{"formula": "WVS₃Se", "sg": "#156", "xc": "LDA", "electronic density of states near the Fermi level (within about 0.4 eV) [states/eV per atom]": 0.352, "electron spin polarization in an energy window around E_F [%]": -8.51, "largest local magnetic moment (spin contribution) [μ_B]": 0.690}
{"formula": "NbMoW2S4Se4", "sg": "P-6m2", "xc": "PBE+D3(BJ)", "electronic density of states near the Fermi level (within about 0.4 eV) [states/eV per atom]": 0.228}
{"formula": "CdMnPI", "sg": "#8", "case": "(001)-plane biaxial strain: -2%", "xc": "optB86b-vdW", "electronic density of states near the Fermi level (within about 0.4 eV) [states/eV per atom]": 0.381, "largest local magnetic moment (spin contribution) [μ_B]": 3.312}
{"formula": "Si₃C₂Ge", "sg": "#8", "case": "(001)-plane biaxial strain: +0.75%", "xc": "PBEsol", "electronic density of states near the Fermi level (within about 0.4 eV) [states/eV per atom]": 0.150, "energy difference ΔE with respect to the unstrained lattice [meV per atom]": 0.737, "avg. in-plane stress (+ = tension) [GPa]": 1.586}
{"formula": "Ag₆AsPO₈", "sg": "#195", "xc": "PBE", "remark": "doubtful", "electronic density of states near the Fermi level (within about 0.4 eV) [states/eV per atom]": 0.075}
{"formula": "WTi₃Se₅TeS₂", "sg": "#156", "case": "+1.5% shear, axes [11̄00] and [0001]", "xc": "rVV10", "electronic density of states near the Fermi level (within about 0.4 eV) [states/eV per atom]": 0.399, "energy difference ΔE with respect to the unstrained lattice [meV per atom]": 0.096, "shearing stress [GPa]": 0.093}
{"formula": "ScB₅P₆", "sg": "#38", "xc": "r2SCAN+D3(BJ)+SOC", "electronic density of states near the Fermi level (within about 0.4 eV) [states/eV per atom]": 0.189}
{"formula": "sodium ferrite (NaFeO₂)", "sg": "#166", "case": "without spin polarization", "xc": "LDA", "remark": "doubtful", "electronic density of states near the Fermi level (within about 0.4 eV) [states/eV per atom]": 0.979}
{"formula": "rock-salt zirconium mononitride", "sg": "#225", "xc": "revPBE", "electronic density of states near the Fermi level (within about 0.4 eV) [states/eV per atom]": 0.322, "energy relative to the NiAs-type phase [meV per atom]": -348.8}
{"formula": "SnSi5C3Ge3", "sg": "P3m1", "case": "+0.5% uniaxial strain along [0001]", "xc": "PBE", "electronic density of states near the Fermi level (within about 0.4 eV) [states/eV per atom]": 0.133, "energy difference ΔE with respect to the unstrained lattice [meV per atom]": 0.307, "uniaxial tensile stress (negative in compression) [GPa]": 1.229}
{"formula": "TaNb4VN6", "sg": "P4/mmm", "case": "at 2.5 GPa", "xc": "PBEsol", "electronic density of states near the Fermi level (within about 0.4 eV) [states/eV per atom]": 0.514, "electron spin polarization in an energy window around E_F [%]": 5.48, "largest local magnetic moment (spin contribution) [μ_B]": 0.715}
{"formula": "HFeSe₂", "sg": "#2", "xc": "PBEsol", "electronic density of states near the Fermi level (within about 0.4 eV) [states/eV per atom]": 0.712, "largest local magnetic moment (spin contribution) [μ_B]": 0.591}
{"formula": "Ca₃P₂As₄Cl₄", "sg": "#156", "xc": "optB88-vdW", "remark": "doubtful", "electronic density of states near the Fermi level (within about 0.4 eV) [states/eV per atom]": 0.421}
{"formula": "Nb₅C₆", "sg": "#193", "xc": "LDA", "electronic density of states near the Fermi level (within about 0.4 eV) [states/eV per atom]": 0.319}
{"formula": "TiWCN", "sg": "#143", "case": "5 GPa", "xc": "PW91", "electronic density of states near the Fermi level (within about 0.4 eV) [states/eV per atom]": 0.350}
{"formula": "bcc antimony", "xc": "rev-vdW-DF2", "remark": "doubtful", "electronic density of states near the Fermi level (within about 0.4 eV) [states/eV per atom]": 0.607}